Computed values

When monoclinic Al$_{2}$S$_{2}$Se$_{2}$Zn (No. 5) is calculated with DFT (r2SCAN), the maximum longitudinal piezoelectric coefficient e$_{33}$* is 0.16 C/m², the maximum longitudinal piezoelectric strain coefficient is 1.9 pC/N, the largest shear piezoelectric strain coefficient is 3.3 pC/N, the hydrostatic charge coefficient d$_{h}$ (absolute value) is 0.1 pC/N, the maximum g$_{33}$ over all directions is 26.9 mV m/N and the (k_t²)_max is 0.3 %.
When Y2As4O9 (P-1) is calculated with DFT (r2SCAN), the average Y vibrational frequency ω$_{av}$ is 176 cm-1, the average As vibrational frequency ω$_{av}$ is 236 cm-1 and the average O vibrational frequency ω$_{av}$ is 429 cm-1.
When NiSn2Te2F2 (P-4m2) is calculated with DFT (r2SCAN) (remark: has imaginary modes), the most imaginary phonon frequency is -84 cm-1 and the maximum phonon frequency is 220 cm-1.
When cubic Bi$_{12}$O$_{20}$Ru (No. 197) is calculated with DFT (r2SCAN), the average ion-clamped dielectric constant is 6.44.
We ran r2SCAN+rVV10 on orthorhombic BiGaSe$_{5}$Sr$_{2}$ (No. 36) (temp. 300 K) and found that its median speed of the phonons responsible for heat conduction along the easiest heat-flow direction is 1.2 km/s and its median relaxation time τ of the heat carriers in the direction of maximum thermal conductivity is 7.2 ps.
We ran r2SCAN + spin-orbit coupling on conduction-band electrons in rhombohedral ordered Cd$_{0.8}$Zn$_{0.2}$S (No. 160) and found that its S at carrier concentration 1e+18 cm⁻³ and T = 600 K is -356 μV K⁻¹, its S at carrier concentration 1e+19 cm⁻³ and T = 600 K is -172 μV K⁻¹ and its S at carrier concentration 1e+20 cm⁻³ and T = 600 K is -56 μV K⁻¹.
We ran HSE06 + spin-orbit coupling on conduction-band electrons in tetragonal BaN$_{2}$Zr (No. 129) and found that its peak τ-scaled power factor σS²/τ at 300 K is 6.9 ×10¹⁰ W/(m K² s), its peak τ-scaled power factor σS²/τ at 600 K is 13 ×10¹⁰ W/(m K² s) and its peak τ-scaled power factor σS²/τ at 900 K is 20 ×10¹⁰ W/(m K² s).
We ran PBEsol + spin-orbit coupling on cubic Ga$_{2}$LiPt (No. 225) and found that its superconducting critical temperature T$_{c}$ at μ* = 0.10 is 0.85 K and its superconducting critical temperature T$_{c}$ at μ* = 0.16 is 0.19 K.
When orthorhombic AgRbSe$_{3}$Th (No. 63) is calculated with r2SCAN+rVV10 (remark: without LO-TO splitting), the ω$_{max}$(Γ) is 192 cm-1.
We ran r2SCAN + spin-orbit coupling on monoclinic BiSb$_{7}$Te$_{12}$ (No. 12) (remark: The undoped crystal's own electrons and holes change the coefficient by 10 μV/K or more up to 10¹⁸ per cm³ at 300 K, up to 10¹⁹ at 600 K and up to 10²⁰ at 900 K, and the second set's often at heavier doping and lower temperature too. Those values hang on the gap, and on giving electrons and holes the same relaxation time. r2SCAN usually makes a gap too narrow. In the DFT code and without spin-orbit coupling, HSE06 gives these bands a gap of 0.48 eV) and found that its σ$_{3}$/τ (undoped, 300 K) is 0.087 ×10¹⁸ per Ω m s, its σ$_{3}$/τ (undoped, 600 K) is 0.93 ×10¹⁸ per Ω m s and its σ$_{3}$/τ (undoped, 900 K) is 2.6 ×10¹⁸ per Ω m s.
We ran HSE06 + spin-orbit coupling on rhombohedral Bi$_{3}$S$_{6}$Sc (No. 148) and found that its ratio of a-axis electrical conductivity to relaxation time at 900 K without doping is 0.00019 ×10¹⁸ per Ω m s and its intrinsic c-axis conductivity normalised by the relaxation time τ at 900 K is 0.00016 ×10¹⁸ per Ω m s.
When CaRh2Ge2 (I4/mmm) is calculated with DFT (r2SCAN), the vibrational Helmholtz free energy at 50 K is 33 meV/atom, the vibrational Helmholtz free energy at 100 K is 30 meV/atom, the vibrational Helmholtz free energy at 200 K is 13 meV/atom, the vibrational Helmholtz free energy at 298 K is -15 meV/atom, the vibrational Helmholtz free energy at 600 K is -143 meV/atom and the vibrational Helmholtz free energy at 1000 K is -371 meV/atom.